{"formula": "NaCu4Se3", "sg": "P4/mmm", "xc": "r2SCAN+rVV10", "density of states within about 0.2 eV of the Fermi level [states/eV per atom]": 0.370}
{"formula": "TiMo", "sg": "Cmmm", "case": "+3% [001] uniaxial strain, lateral dimensions fixed", "xc": "LDA", "density of states within about 0.2 eV of the Fermi level [states/eV per atom]": 1.218, "mean Fermi velocity [10⁵ m/s]": 4.452, "energy relative to the unstrained cell [meV/atom]": 10.56, "uniaxial stress, positive in tension [GPa]": 7.747}
{"formula": "layered LiNiO2", "sg": "R-3m", "case": "-0.8% biaxial strain in the (0001) plane", "xc": "PBEsol", "density of states within about 0.2 eV of the Fermi level [states/eV per atom]": 0.591, "mean Fermi velocity [10⁵ m/s]": 1.685, "spin polarisation near the Fermi level [%]": 99.90, "largest spin moment on one atom [μB]": 0.736, "energy relative to the unstrained cell [meV/atom]": 1.297, "mean in-plane stress, positive in tension [GPa]": -2.790}
{"formula": "TiPdSi2", "sg": "Pmn2_1", "case": "-1% [001] uniaxial strain", "xc": "PBEsol", "density of states within about 0.2 eV of the Fermi level [states/eV per atom]": 0.426, "energy relative to the unstrained cell [meV/atom]": 1.041, "uniaxial stress, positive in tension [GPa]": -2.226}
{"formula": "CoPt", "sg": "Pm-3m", "xc": "PBEsol", "density of states within about 0.2 eV of the Fermi level [states/eV per atom]": 1.680, "spin polarisation near the Fermi level [%]": -82.15, "largest spin moment on one atom [μB]": 1.920, "energy relative to the P4/mmm structure [meV/atom]": 194.7, "observed": "CoPt (CuAuI type, P4/mmm): ordered moment = 1.6 μB (for Co, ordered)"}
{"formula": "La2Au4AgPb", "sg": "R-3m", "case": "biaxial ε∥ = -1%, (10-10) plane", "xc": "PBE", "density of states within about 0.2 eV of the Fermi level [states/eV per atom]": 0.401, "energy relative to the unstrained cell [meV/atom]": 0.868, "mean in-plane stress, positive in tension [GPa]": -0.685}
{"formula": "PdReSe2Te2", "sg": "Pm", "xc": "AM05", "density of states within about 0.2 eV of the Fermi level [states/eV per atom]": 0.537}
{"formula": "CdHgSe2", "sg": "P4/mmm", "xc": "PBEsol", "density of states within about 0.2 eV of the Fermi level [states/eV per atom]": 0.344, "mean Fermi velocity [10⁵ m/s]": 6.163}
{"formula": "TiNiCuAl", "sg": "P4mm", "xc": "WC", "density of states within about 0.2 eV of the Fermi level [states/eV per atom]": 0.838, "mean Fermi velocity [10⁵ m/s]": 3.492, "spin polarisation near the Fermi level [%]": 12.37, "largest spin moment on one atom [μB]": 0.345}
{"formula": "ZrMoN2", "sg": "P-6m2", "case": "+1% [1-100] uniaxial strain", "xc": "SCAN", "density of states within about 0.2 eV of the Fermi level [states/eV per atom]": 0.458, "mean Fermi velocity [10⁵ m/s]": 2.674}
{"formula": "WMo3", "sg": "Pmma", "case": "+3.6% [001] uniaxial strain", "xc": "LDA", "density of states within about 0.2 eV of the Fermi level [states/eV per atom]": 0.592}
{"formula": "Sr2RhO4", "sg": "I4/mmm", "case": "at 9 GPa", "xc": "PBE", "density of states within about 0.2 eV of the Fermi level [states/eV per atom]": 0.433, "spin polarisation near the Fermi level [%]": -35.14, "largest spin moment on one atom [μB]": 0.609}